Computed values

| Crystal | Space group | Method | Result |
|---|---|---|---|
| Ba4 Cu2 La2 O9 | P-4n2 | r2SCAN meta-GGA | hole mass (along c) 0.39 m_e |
| BaAgZnF7 | P21/c | r2SCAN meta-GGA | hole mass (at 2° from the normal to the ab plane) 6.3 m_e; hole mass (at 2° from a) 50 m_e |
| Br6 Ca1 K1 Tb1 | P-31c | r²SCAN+rVV10 | hole mass (in the ab plane) 14 m_e; hole mass (along c) 1.3 m_e |
| C17H15NO | P-1 | r²SCAN+rVV10 | hole mass (at 13° from the normal to the ac plane) 7.1 m_e; hole mass (at 26° from the normal to the bc plane) 18 m_e; hole mass (at 7° from [101]) 25 m_e |
| Tl2CdBr3Cl | Immm | r²SCAN+rVV10 | hole mass (along c) 0.47 m_e; hole mass (along a) 0.91 m_e; hole mass (along b) 3.6 m_e |
| CaTi2O5 | C2 | r2SCAN meta-GGA | hole mass (along b) 2.3 m_e; hole mass (at 2° from c) 21 m_e |
| NaInSnF6 | P42nm | r2SCAN meta-GGA | hole mass (in the ab plane) 2.1 m_e; hole mass (along c) 16 m_e |
| Rb6Sn5I6F10 | C2/m | r²SCAN+rVV10 | hole mass (along b) 0.21 m_e; hole mass (at 2° from c) 6.6 m_e |
| C5H4ClGeNOS | P21/c | r²SCAN+rVV10 | hole mass (at 2° from the normal to the bc plane) 2.5 m_e; hole mass (at 2° from c) 6.8 m_e; hole mass (along b) 11 m_e |
| As1 Cl1 Se1 | P21/c | r²SCAN+rVV10 | hole mass (at 12° from the normal to the ab plane) 0.62 m_e; hole mass (at 12° from a) 1.3 m_e; hole mass (along b) 2.2 m_e |
| C12H8Cl2CoN4S2 | P-1 | r²SCAN+rVV10 | hole mass (along [1−10]) 1.2 m_e |
| magnesium telluride (MgTe) | Cmcm | r²SCAN+rVV10 | hole mass (along b) 0.49 m_e; hole mass (along a) 1.3 m_e; hole mass (along c) 1.4 m_e |
| BaAsSe2F | P-1 | r²SCAN+rVV10 | hole mass (at 3° from [1−10]) 1.8 m_e; hole mass (at 5° from [110]) 3.7 m_e; hole mass (normal to the ab plane) 28 m_e |
| TbHI2 | R3m | r²SCAN+rVV10 | hole mass (in the ab plane) 1.3 m_e; hole mass (along c) 0.79 m_e |
| C35H38O5 | P1 | r²SCAN+rVV10 | hole mass (at 15° from b) 9.3 m_e; hole mass (at 13° from the normal to the ab plane) 17 m_e; hole mass (at 16° from the normal to the bc plane) 41 m_e |
| Ir2 O9 Sr3 | R-3c | r2SCAN meta-GGA | hole mass (in the ab plane) 7.0 m_e; hole mass (along c) 1.8 m_e |
| Cr1 F6 H8 N2 | P-3m1 | r²SCAN+U+rVV10 | hole mass (in the ab plane) 15 m_e; hole mass (along c) 12 m_e |
| Bi2 Ca3 Li3 Sb1 | P-62m | r²SCAN+rVV10 | hole mass (in the ab plane) 0.75 m_e; hole mass (along c) 0.18 m_e |
| CdHF3 | P21/c | r2SCAN meta-GGA | hole mass (at 22° from the normal to the bc plane) 8.7 m_e; hole mass (along b) 11 m_e; hole mass (at 3° from [10−1]) 20 m_e |
| As1 Ca1 F1 Mg1 O4 | C2/c | r2SCAN meta-GGA | hole mass (at 10° from the normal to the bc plane) 4.2 m_e; hole mass (along b) 7.1 m_e; hole mass (at 10° from c) 9.1 m_e |
| Ba1 Cu2 S1 Se3 Si1 | P1 | r²SCAN+rVV10 | hole mass (at 15° from the normal to the ac plane) 0.53 m_e; hole mass (at 7° from [101]) 1.6 m_e; hole mass (at 16° from [10−1]) 1.6 m_e |
| Pb4InSb3O13 | R3m | r2SCAN meta-GGA | hole mass (in the ab plane) 7.3 m_e; hole mass (along c) 4.2 m_e |
| NaScGe2O6 | C2/c | r2SCAN meta-GGA | hole mass (along b) 3.3 m_e; hole mass (at 9° from c) 4.0 m_e; hole mass (at 9° from the normal to the bc plane) 9.0 m_e |
| Bi2ZnF8 | C2/m | r2SCAN meta-GGA | hole mass (along b) 1.5 m_e; hole mass (at 9° from c) 1.5 m_e; hole mass (at 9° from the normal to the bc plane) 2.4 m_e |
| O6 Se2 Y1 | P21/c | r2SCAN meta-GGA | hole mass (at 10° from the normal to the ab plane) 3.4 m_e; hole mass (along b) 3.5 m_e; hole mass (at 10° from a) 9.3 m_e |
| C16H4F10N4 | P-1 | r²SCAN+rVV10 | hole mass (along [1−10]) 0.95 m_e |
| Ce1 H2 O6 P2 | P-3m1 | r²SCAN+rVV10 | hole mass (in the ab plane) 1.9 m_e; hole mass (along c) 5.6 m_e |
| Ca5 Pb1 S6 | C2/m | r2SCAN meta-GGA | hole mass (at 12° from [101]) 1.8 m_e; hole mass (along b) 3.2 m_e; hole mass (at 12° from [10−1]) 6.1 m_e |
| Mg1 O6 Pt1 Sc2 | R-3 | r2SCAN meta-GGA | hole mass (in the ab plane) 2.1 m_e; hole mass (along c) 1.8 m_e |
| K3 P11 | Pbcn | r²SCAN+rVV10 | hole mass (along c) 3.4 m_e; hole mass (along a) 8.5 m_e; hole mass (along b) 23 m_e |
| C20H16FeN6O10 | P-1 | r²SCAN+rVV10 | hole mass (at 7° from [10−1]) 25 m_e |
| Br4 Cl4 Ga2 Pd1 | C2/m | r²SCAN+rVV10 | hole mass (at 11° from [10−1]) 6.1 m_e; hole mass (at 21° from [101]) 19 m_e; hole mass (along b) 31 m_e |